Computed values

Compound	Case	Theory	Remark	Result
bare Ru(0001)	C atom (in C2H5N; bonded to 3 H and N) of the adsorbed product of the step NMe2* → MeN=CH2* + H* (earlier: NMe2 is adsorbed alone), coverage 0.99 per nm²	r²SCAN ΔSCF on r²SCAN+rVV10 geometries	its lab check passed, but had no case like this; the product may have lower forms	BE(C 1s) relative to the Fermi edge with single-line experimental calibration 284.95 eV
hydroxyl-covered (0001) face of alpha-Al₂O₃ bearing 15.3 bridged OH groups per square nanometre	C atom (in C3H7Cl2Si; bonded to 2 H, C and Si) of the adsorbed product of the step O-H* + Si(nPr)Cl3 → O-Si(nPr)Cl2* + HCl, surface coverage 0.73 nm⁻²	PBEsol ΔSCF on r²SCAN+rVV10 geometries	its lab check passed, but had no case like this; the product may have lower forms	C 1s core ionization energy (relative to the vacuum level of the surface with no adsorbate, calibrated using one experimental peak) 288.47 eV
α-cristobalite SiO₂(101) surface with 2.4 OSi(CH3)3 and 2.4 OH groups per nm²	C atom (in a molecule with no bond to the surface; bonded to 2 O and C) of intact adsorbed acetic acid, surface coverage 0.61 nm⁻²	PBEsol ΔSCF on r²SCAN+rVV10 geometries	its lab check passed, but had no case like this; one of several forms of this termination; at best metastable, as a reacted form is lower; less sure, as electrons probably drifted into a level that the hole pulls down	C 1s core ionization energy (relative to the vacuum level of the surface with no adsorbate, calibrated using one experimental peak) 294.06 eV
bare CoSi2(111), ending in a Si-Co-Si trilayer	C atom (bonded to 2 C and N) of intact adsorbed aniline, coverage 0.91 per nm²	r²SCAN ΔSCF on r²SCAN+rVV10 geometries	its lab check passed, but had no case like this	BE(C 1s) relative to the Fermi edge with single-line experimental calibration 285.78 eV
bare Ir(111)	C atom (in C2H5; bonded to 2 H and C, and to Ir of the surface; one of 2 alike) of the adsorbed product of the step ZnEt* → Zn* + Et* (earlier: ZnEt2 dissociates at its bond to Et), coverage 0.98 per nm²	r²SCAN ΔSCF on r²SCAN+rVV10 geometries	its lab check passed, but had no case like this; the product may have lower forms	BE(C 1s) relative to the Fermi edge with single-line experimental calibration 282.95 eV
bare W(110)	C atom (bonded to 3 H and O; one of 4 alike) of intact adsorbed Hf(OMe)4, coverage 0.88 per nm²	RPBE ΔSCF on r²SCAN+rVV10 geometries	its lab check passed, but had no case like this	BE(C 1s) relative to the Fermi edge with single-line experimental calibration 286.05 eV
fluorinated monoclinic HfO₂(-111) surface (18.3 F/nm²)	C atom (bonded to O and 2 C; one of 2 alike) of intact adsorbed acetylacetone (enol), surface coverage 0.76 nm⁻²	HSE06 ΔSCF on r²SCAN+rVV10 geometries	its lab check passed, but had no case like this; the surface is metastable, as it has a lower form; a bond of the surface opens	C 1s core ionization energy (relative to the vacuum level of the surface with no adsorbate, calibrated using one experimental peak) 295.10 eV
Mo(110) surface with a 1/2 ML (2×1) oxygen overlayer in threefold sites	C atom (bonded to O and Mo, and to 3 Mo of the surface) of intact adsorbed Mo(CO)6, surface coverage 0.89 nm⁻²	RPBE ΔSCF on r²SCAN+rVV10 geometries	its lab check passed, but had no case like this; at best metastable, as a reacted form is lower	BE(C 1s) relative to the Fermi edge with single-line experimental calibration 284.52 eV
TiN(100) (clean surface)	C atom (bonded to 3 H and Si; one of 3 alike) of intact adsorbed SiMe3Cl, surface coverage 0.86 nm⁻²	RPBE ΔSCF on r²SCAN+rVV10 geometries	its lab check passed, but had no case like this; at best metastable, as a reacted form is lower; the hole is probably overscreened in this small cell	BE(C 1s) relative to the Fermi edge with single-line experimental calibration 285.75 eV